Simulation summary

* hexagonal BN, Be–vacancy defect pair (BeB–VN), at the measured lattice, charge -1, spin 1/2, about C2v symmetry, nucleus: B with 3 N at 1.40 to 1.46 Å, 2.59 Å from the atom with the most spin, mean of 2 alike: HSE06 quadrupole coupling eQVzz/h of ¹¹B 3.66 MHz, field-gradient asymmetry η 0.24, net spin on the atom (in its Voronoi cell) 0.020 electrons, net s spin on the atom (in its PAW sphere) 0.001 electrons, net p spin on the atom (in its PAW sphere) 0.012 electrons
* gaseous Ru(SiH2Cl)Cl3: PBE0-D3(BJ)//ωB97X-D3(BJ) energy of the singlet relative to the triplet 12.1 kJ/mol
* CuCl + HBr → CuBr + HCl (gas-phase protonolysis): ωB97M-V//ωB97X-D3(BJ) (remark: this method missed its lab check on transition metals' reaction enthalpies) reaction enthalpy at 298 K -23.8 kJ/mol, Gibbs energy of reaction at 100 °C and 1 bar -23.6 kJ/mol, Gibbs energy of reaction at 200 °C and 1 bar -23.5 kJ/mol, Gibbs energy of reaction at 300 °C and 1 bar -23.5 kJ/mol, Gibbs energy of reaction at 400 °C and 1 bar -23.4 kJ/mol
* c-In2O3, Sn–O defect pair (Sn_In–O_i), charge 0, spin 1/2, on the In site with 6 O at a mean 2.19 Å, about C1 symmetry, nucleus: In with 6 O at 2.11 to 2.22 Å, 2.11 Å from the atom with the most spin: PBEsol on HSE06 geometries (remark: this charge is never the stable one; the isotropic part lacks core polarization) isotropic ¹¹⁵In hyperfine coupling a -50.0 MHz, axial ¹¹⁵In hyperfine coupling b (A∥ = a + 2b) -1.04 MHz
* Si4O5N2/Si(001) stack, Si atom (bonded to 3 O at 1.59 to 1.84 Å and 1 N at 1.67 Å; 2.8 Å from the defect's centre; 2.2 Å into the amorphous Si4O5N2 from the interface) at an O vacancy (charge +1; spin moment 1 μB; 4.7 Å into the amorphous Si4O5N2 from the interface) in a stack: PBEsol ΔSCF on HSE06 geometries (remark: atoms' shifts narrowly missed their lab check; one small model of the interface; the mean of any spin-split line; atoms move off their sites; a bond of the stack has broken; the frozen core made Si's shifts 12% too large in test molecules; includes this model's interface dipole) core-level Si 2p binding-energy shift (relative to the mean line inside the Si without the defect) 4.11 eV
* InGaZnO4 (P2/m), Al–vacancy defect pair (AlGa–VGa), ordered cation arrangement, net magnetization 0 μB (q = -1), 1 μB (q = -2), local-minimum rather than ground-state structure for q = -1: HISS (remark: one charge is never the lowest (negative U); a lower electronic state was found; from an extrapolated curve; such values missed their lab check) relaxation energy (charge -2, from the geometry of charge -1) 5.21 eV
* β-phase Si3N4(0001) at coverages of 6.0 NH2 nm⁻² and 6.0 NH nm⁻², reaction Ga-N-H* + Ti(NMe2)4 → Ga-N-Ti(NMe2)3* + HNMe2 (next cycle's ligand exchange; following N-H* + GaMe3 → N-GaMe2* + CH4 and then N-GaMe2* + NH3 → N-GaMe(NH2)* + CH4 and then N-GaMe(NH2)* + NH3 → N-Ga(NH2)2* + CH4; the grafted Ga is bonded to one N and one NH2 of the surface), computational cell spanning 1.50 nm^2: r²SCAN+rVV10 H-N distance at the transition state (a bond that the reaction forms) 1.35 Å, Ti-N distance at the transition state (a bond that the reaction forms) 2.34 Å, N-H distance at the transition state (a bond that the reaction breaks) 1.25 Å, Ti-N distance at the transition state (a bond that the reaction breaks) 2.42 Å, lower bound on the transition state's imaginary frequency 1041 cm-1
* Al2O3 on Al0.25Ga0.75N(0001), Al atom (bonded to 1 H at 1.73 Å and 4 N at 1.93 to 1.99 Å; bonded to the added H; 4.2 Å into the Al0.25Ga0.75N from the interface at the N face (000-1) of Al0.25Ga0.75N) at interstitial H (charge -1; 4.8 Å into the Al0.25Ga0.75N from the interface at the N face (000-1) of Al0.25Ga0.75N) in a stack: HSE06 (remark: one small model of the interface; the glass has partly ordered) intrinsic-atomic-orbital (IAO) charge of Al (ground state) 1.01 e
* orthorhombic perovskite PbZrO3 (Pbam), Ag incorporated on the Zr sublattice (AgZr): r²SCAN (remark: this charge state isn't settled) Bader charge of the Ag atom (defect charge -1) 1.22 e
* F-43m InSb containing 4.5×10²⁰ cm⁻³ of Mg_In defects (3.12% of In sites), periodic dopant array, charge state q = 0, cell fixed to the undoped r2SCAN+rVV10 lattice, no SOC: HSE06 on r²SCAN geometries (remark: not checked against measurements) number of free holes per dopant 1, computed band gap of the undoped host 0.317 eV
* m-HfO2(001) between two Ti3AlC(001) contacts, Hf atom (bonded to 4 O at 1.98 to 2.47 Å, 1 Al at 2.97 Å and 1 Ti at 3.19 Å; 3.4 Å from the defect's centre; 2.6 Å into the monoclinic HfO2(001) from the electrode's outer plane) at F on O's site (2.7 Å into the monoclinic HfO2(001) from the electrode's outer plane) in a stack: r²SCAN ΔSCF (remark: atoms' shifts narrowly missed their lab check; one small model of the interface; atoms move off their sites; the stack's own moments are left out; without the defect, a final state screened by an electron from the metal, up to 1 eV under the poorly screened one; a final state screened by an electron from the metal, up to 1 eV under the poorly screened one; the frozen core made Hf's shifts 21% too large in test molecules) core-level Hf 4f binding-energy shift (relative to the same atom without the defect) -0.37 eV
* beta-Ga2O3 (C2/m), Hf on Ga's site next to Zn on Ga's site, charge +1, spin 1/2, on the Ga site with 4 O at a mean 1.84 Å and the Ga site with 6 O at a mean 2.00 Å, about C1 symmetry, nucleus: Ga with 4 O at 1.82 to 1.87 Å, 3.19 Å from the atom with the most spin: r²SCAN on HSE06 geometries (remark: the isotropic part lacks core polarization; in a test radical the isotropic part was over 25% off the all-electron value) isotropic ⁶⁹Ga hyperfine coupling a -34.3 MHz, axial ⁶⁹Ga hyperfine coupling b (A∥ = a + 2b) 0.78 MHz
* amorphous oxide with a metal composition of In:Ga:Zn = 3:2:1, O atom (bonded to 1 In and 2 Ga; 3.84 Å from the defect) at an O vacancy holding one H (charge -1; as H on metal; the missing O was bonded to 1 In, 1 Ga and 1 Zn; nearest metals In at 1.7 Å, Ga at 1.8 Å, Ga at 2.7 Å, Ga at 3.1 Å and In at 3.7 Å): r²SCAN (remark: such values missed their lab check; a learned potential made the glass; metals trap two of the electrons, and in HSE06 such forms are almost never as stable as charge +1; includes a lasting rearrangement of the glass) quadrupole coupling C_Q of ¹⁷O 6.01 MHz, field-gradient asymmetry η 0.12
* second intermediate in the aqueous cleavage of the Si-Ge bond of SiH-Ge at a corner of a ten-atom cage cut from silicon and capped with H, as on a (111) face, with Si elsewhere (a cluster model of SiGe) by HF2⁻, 3 further explicit waters, etchant at 1 mol/L, associative path; at this point: with the bond broken and a new group on the center: ωB97M-V/SMD//B3LYP-D4 Si-Ge Wiberg bond order (bond to the leaving group) 0.07, intrinsic atomic orbital charge on the central Si 0.69 e, intrinsic atomic orbital charge on the leaving Ge -0.31 e, Si-F Wiberg bond order (new bond) 0.53
* F-43m GaAs containing 6.9×10²⁰ cm⁻³ of Zr_Ga defects (3.12% of Ga sites), non-SOC calculation, ordered array of neutral impurities, host at its undoped r2SCAN lattice constants: LAK on r²SCAN geometries (remark: not checked against measurements) magnetic moment per dopant 1 μB, magnetic moment on Zr 0.55 μB, magnetic moment on Zr's neighbors -0.06 μB
* the reaction Cu(P(CH3)3)(acac)* → Cu(CH3C(O)CHC(CH2)O)(P(CH3)3)* + H* on Al-terminated θ-CuAl2(001) precovered with 5.5 CH3 per nm², 1.83 nm² cell, acac: acetylacetonate: harmonic transition-state theory on r²SCAN+rVV10//rev-vdW-DF2 (remark: the same calculation in rev-vdW-DF2 missed its lab check on clean surfaces' barriers; the surface itself rearranges; the layer rearranges into a higher form than its reference, and a lower one may exist; may be too fast, as any rise to the separated fragments isn't counted) log10 of the reaction probability per collision from the gas (300 °C, if the layer doesn't block it) 0.0